{"formula": "CaCoNiSi₂", "sg": "I-4m2", "case": "(100) slab, film thickness 7.7 Å", "xc": "HSE06", "theoretical band gap [eV]": 0.00}
{"formula": "InAlGaP3", "sg": "Cm", "xc": "PET-OMAD-S (machine-learned potential)", "formation energy [eV/atom]": -0.23}
{"formula": "Sc6Sn2Si", "sg": "P-62m", "case": "(10-10) surface, 13.3 Å film", "xc": "PBEsol", "density of states within about 0.2 eV of the Fermi level [states/eV per atom]": 1.598}
{"formula": "HgZn₃STe₃", "sg": "P3m1", "xc": "HSE12s", "electron effective mass [m_e]": 0.12}
{"formula": "Y₃Cu₄Zn₂", "sg": "C2/m", "case": "(110) slab, film thickness 11.6 Å", "xc": "LDA", "work function [eV]": 3.78}
{"formula": "MoMnAs", "sg": "F-43m", "case": "(110) slab, film thickness 5.9 Å", "xc": "r²SCAN", "remark": "doubtful", "largest spin moment on one atom [μB]": 3.236}
{"formula": "Zr₆CuTe₂", "sg": "P-62m", "case": "(10-10) slab, film thickness 19.7 Å", "xc": "PBEsol", "work function [eV]": 3.65}
{"formula": "VFe₂Sn₂Pb", "sg": "Cmmm", "xc": "PBEsol", "formation energy [eV/atom]": 0.08}
{"formula": "LaPt₂Ag₃", "sg": "P6/mmm", "case": "neutral lanthanum-site vacancy (V_La), 36 atoms per supercell, pure elements as reference", "xc": "vdW-DF-C09", "remark": "doubtful: it includes the strain energy of another functional's geometry", "formation energy [eV]": 5.84}
{"formula": "Y₄Cd₂MgZnAs₄O₄", "sg": "I-42m", "xc": "r2SCAN+D3(BJ)-ATM", "formation energy [eV/atom]": -2.04}
{"formula": "TaNb₂CrN₂", "sg": "P4/nmm", "xc": "r²SCAN", "volume [Å³/atom]": 12.2}
{"formula": "LaAg₈Cu₄", "sg": "C2/m", "case": "substitutional gold impurity at the silver site (Au_Ag) (14-fold site), 1 in every 16 substituted", "xc": "r2SCAN+SOC", "remark": "doubtful: it includes the strain energy of another functional's geometry", "substitution energy [eV]": -0.45}